Calculated properties

crystal & symmetry & case & theory & remark & result \\
\hline
NiCuZn2 & P4/mmm & (001) surface, no spin & r2SCAN & - & surface energy γ 1.43 J m-2 \\
Sn$_{2}$TeBr$_{2}$ & No. 166 & - & rev-vdW-DF2 & - & E$_{f}$ -0.57 eV atom⁻¹ \\
Na$_{2}$ZnH$_{2}$Te & No. 44 & - & r2SCAN+rVV10 & - & magnetic moment 0.00 μB per atom \\
Zr$_{5}$Bi$_{3}$ & No. 193 & (10$\bar{1}$1) face & r2SCAN+rVV10 & - & work function Φ 3.71 eV \\
SrIr$_{2}$SiAs & No. 123 & - & r2SCAN & - & E$_{f}$ -0.84 eV atom⁻¹ \\
tetragonal germanium disulfide & No. 122 & (110) face & r2SCAN+rVV10 & - & VBM depth below vacuum 6.20 eV \\
LaY$_{2}$Co & No. 62 & N interstitial defect & r2SCAN & in a cell of 16 atoms & single-atom nitrogen binding energy in the host 3.26 eV; volume change on inserting one N atom 0.3 Å³ \\
ScHfOs$_{2}$ & No. 225 & (111) face & r2SCAN & - & surface energy γ 2.83 J m-2 \\
Pd$_{2}$Te$_{3}$ & No. 166 & - & r2SCAN+rVV10 & - & calculated electronic band gap 0.00 eV \\
CeFeGe$_{2}$ & No. 71 & neutral Fe vacancy & r2SCAN & - & ΔM$_{tot}$ per vacancy 0.36 Bohr magnetons \\
ThIr2As & P21/c & - & r2SCAN & - & calculated electronic band gap 0.00 eV \\
LiTlZn$_{2}$S$_{4}$ & No. 121 & - & r2SCAN+rVV10 & - & magnetic moment 0.00 μB per atom \\
YWB4 & Cmmm & - & r2SCAN+rVV10 & - & volume per atom 10.6 Å³ per atom \\
BeGeSi$_{29}$N$_{40}$ & No. 6 & (100) face & r2SCAN & - & surface energy γ 2.58 J m-2 \\
LiMg$_{3}$IrPtGa$_{2}$ & No. 164 & (0001) face, slab: large & RPBE & - & ΔE_H (RPBE) -0.18 eV; E$_{ads}$ of CH$_{3}$ (RPBE) 1.11 eV; ΔE_H* − ΔE_CH$_{3}$* from RPBE -1.29 eV \\
KLa$_{3}$NiPtTe$_{3}$ & No. 166 & - & r2SCAN+D4 & - & modulus of rigidity (G) 17 GPa; elastic modulus 45 GPa \\